First-principles data

Compound  Case  Functional  Remark  Result
MoCl5 adsorbed on hydroxylated wurtzite ZnO(10-10), with 3.0 terminal OH, 3.0 bridging OH and 3.0 H2O per nm²  coverage 0.75 per nm², reacted: split into MoOCl4 (with O from the surface, unbound) and Cl (on Zn), 1 Mo-Cl bond opened  rev-vdW-DF2//r²SCAN+rVV10  not checked against measurements; other products may be lower  reaction energy for chemisorption from the gas, with reaction at the surface (negative = exothermic) -2.75 eV
interstitial H in amorphous In-Zn oxide (In:Zn = 1:2)  156-atom sample no. 2  DD-PBE0  a learned potential made the glass; the activation energy is too high, to judge by measurements; corrected for the glass's own relaxation  minimax barrier for long-range diffusion starting at the lowest-energy site, charge state +1 1.50 eV